Computed values

When gaseous NiF(acac)⁺ (doublet, cation of: (acetylacetonato)fluoronickel) is calculated with ωB97X-D3(BJ) (remark: a ground state's spin is unsure), the Ni–F separation is 1.725 Å, the central atom–ligand distance d(Ni–O) is 1.951 Å, the smallest F–Ni–O bond angle is 125 °, the maximum bond angle θ(F-Ni-O) is 126 ° and the O–Ni–O interatomic angle is 92 °.